* ordered LaGa0.8Al0.2(101) surface [P4/mmm, tetragonal], thickness t = 14.6 Å: optB88-vdW (remark: doubtful: it includes the strain energy of another functional's geometry) surface energy σ 1.19 J/m2
* Nb10Mo(001) surface [C2/m, monoclinic], thickness t = 6.2 Å: r²SCAN+SOC (remark: doubtful: it includes the strain energy of another functional's geometry) surface energy σ 2.58 J/m2
* ScZrNi2(110) surface [Fm-3m, cubic], thickness t = 11.1 Å: GAM surface energy σ 1.68 J/m2
* CaMg5Ga2(010) surface [Immm, orthorhombic], thickness t = 12.6 Å: BLYP (remark: doubtful: it includes the strain energy of another functional's geometry) surface energy σ 0.54 J/m2
* Rb2AgTaS4 [Fddd], (010) surface, 6.8 Å film: DFT (PBEsol) surface energy σ 0.19 J/m2
* RbScO2(110) surface [I-42d, tetragonal], thickness t = 8.4 Å: r2SCAN meta-GGA surface energy σ 1.05 J/m2
* Zr2TiNi(110) surface [P4mm, tetragonal], thickness t = 8.7 Å: AM05 surface energy σ 1.92 J/m2
* Ti3Pd3Ge2Si(10-10) surface [P-62m, hexagonal], thickness t = 11.3 Å: DFT (PBEsol) surface energy σ 2.24 J/m2
* La5PAs4 [Immm], (010) surface, 9.1 Å film: DFT (PBEsol) surface energy σ 0.66 J/m2
* MgCo5Ga4(110) surface [P4/mmm, tetragonal], thickness t = 6.1 Å: MACE-MPA-0 (machine-learned potential) surface energy σ 1.52 J/m2
* La5In3(101) surface [I4/mcm, tetragonal], thickness t = 11.0 Å: HISS (remark: doubtful: it includes the strain energy of another functional's geometry) surface energy σ 0.87 J/m2
* Zr2NiGe2(001) surface [C2/m, monoclinic], thickness t = 8.5 Å: PET-OMat-S (machine-learned potential) surface energy σ 1.55 J/m2
* ScHfAg(001) surface [Pnma, orthorhombic], thickness t = 12.0 Å: r²SCAN+SOC surface energy σ 2.18 J/m2
* Nb5Se4 [I4/m], (110) surface, 13.9 Å film: HSE03 (remark: doubtful: it includes the strain energy of another functional's geometry) surface energy σ 0.60 J/m2
* BaPdO3 [C2/m], (010) surface, 11.3 Å film: HISS (remark: doubtful: it includes the strain energy of another functional's geometry) surface energy σ 0.76 J/m2
* FeBi2F8(010) surface [C2/m, monoclinic], thickness t = 11.0 Å: r²SCAN+rVV10 (remark: doubtful: it includes the strain energy of another functional's geometry) surface energy σ 0.54 J/m2
* Sc2TeSe [P-6m2], (11-20) surface, 5.8 Å film: HSE06 hybrid DFT (remark: doubtful: it includes the strain energy of another functional's geometry) surface energy σ 0.79 J/m2
* Cu2SnP2 [P-3m1], (11-20) surface, 3.8 Å film: HSE06 hybrid DFT (remark: doubtful: it includes the strain energy of another functional's geometry) surface energy σ 0.58 J/m2
* Sc4O5(001) surface [I4/m, tetragonal], thickness t = 8.6 Å: DFT (PBEsol) surface energy σ 0.99 J/m2
* MgCdZnTe3(010) surface [Cm, monoclinic], thickness t = 4.5 Å: r2SCAN meta-GGA surface energy σ 0.26 J/m2
* ScInO(10-11) surface [R-3m, rhombohedral], thickness t = 11.8 Å: r²SCAN+D3(BJ) surface energy σ 1.02 J/m2
* Pt4Ag(001) surface [C2/m, monoclinic], thickness t = 6.0 Å: r²SCAN+rVV10 (remark: doubtful: it includes the strain energy of another functional's geometry) surface energy σ 2.20 J/m2
* PdAu4Al(010) surface [Amm2, orthorhombic], thickness t = 6.0 Å: HISS+SOC (remark: doubtful: it includes the strain energy of another functional's geometry) surface energy σ 1.21 J/m2
* Cr5Rh(110) surface [P4/mmm, tetragonal], thickness t = 8.0 Å: CHGNet 0.3.0 (machine-learned potential) surface energy σ 2.12 J/m2
* CeOsSi3(100) surface [I4mm, tetragonal], thickness t = 10.4 Å: PET-OMat-S (machine-learned potential) surface energy σ 1.41 J/m2
* Ag2ZnIn2S5 [Cm], (010) surface, 4.0 Å film: DFT (PBEsol) surface energy σ 0.36 J/m2
* Y4RhNi(001) surface [C2/c, monoclinic], thickness t = 7.6 Å: r²SCAN+rVV10 surface energy σ 1.30 J/m2
* CaSb [R3m], (11-20) surface, 7.2 Å film: r²SCAN+SOC (remark: doubtful: it includes the strain energy of another functional's geometry) surface energy σ 0.77 J/m2
* UV2O6 [P-31m], (11-20) surface, 9.9 Å film: r2SCAN meta-GGA surface energy σ 1.12 J/m2
* MgPdGa(100) surface [I4mm, tetragonal], thickness t = 8.1 Å: r2SCAN meta-GGA surface energy σ 1.32 J/m2
* Fr2PdBr6(111) surface [Fm-3m, cubic], thickness t = 12.4 Å: BEEF-vdW (remark: doubtful: it includes the strain energy of another functional's geometry) surface energy σ 0.13 J/m2
* NaZrS2(11-20) surface [R-3m, rhombohedral], thickness t = 7.2 Å: PET-OMat-S (machine-learned potential) surface energy σ 0.71 J/m2